Computed values

Crystal & Symmetry & System & Method & Computed band gap E$_g$ [eV] \\
\hline
rhombohedral InSb$_3$SeTe$_5$ & R3m & with the lattice vectors of BiSb$_3$SeTe$_5$ & DFT (PBEsol) & 0.2 \\